Calculated properties

scheelite-type barium tungstate / revPBE / static dielectric constant 11 [lab value: static permittivity = 8.1 (scheelite, ceramic, at microwave frequency)]
CdCl2-type nickel(II) iodide [R-3m, #166] / PBEsol+U (remark: on the crystal relaxed again in that) / static dielectric constant 7 [lab value: static permittivity = 6.2 (along c, infrared reflectivity)]